{"compound": "Sr3MnFeO7", "space_group": "I4mm", "method": "r²SCAN", "density of states within about 0.4 eV of the Fermi level [states/eV per atom]": 0.107, "largest spin moment on one atom [μB]": 3.081}
{"compound": "Cs2RbTcO4", "space_group": "I-42m", "method": "HSE", "formation energy [eV/atom]": -1.56}
{"compound": "LiZrPtGa", "space_group": "F-43m", "system": "neutral gallium antisite on the zirconium site (Ga_{Zr}), 32-atom simulation cell, with respect to the elemental phases", "method": "GGA-PBEsol", "formation energy [eV]": 1.82}
{"compound": "ZrS2", "system": "sheet", "method": "LDA", "ionization potential [eV]": 6.72}
{"compound": "PdGeSe4", "system": "2D form", "method": "r²SCAN", "lattice constant a [Å]": 3.636, "lattice constant b [Å]": 6.277, "height between the outermost atoms [Å]": 2.895}
{"compound": "MnIr5", "system": "(010)-oriented film, around 11 Å in thickness", "method": "GGA-PBEsol", "magnetic moment [μB/atom]": 0.30}
{"compound": "Mg2Cd2HgS5", "space_group": "Cm", "method": "GGA-PBEsol", "bulk modulus [GPa]": 59}
{"compound": "Ta3WTi2C6", "space_group": "P-1", "system": "neutral W-on-Ti antisite, 24-atom cell, from the pure elements", "method": "N12", "remark": "doubtful: it includes the strain energy of another functional's geometry", "formation energy [eV]": 1.86}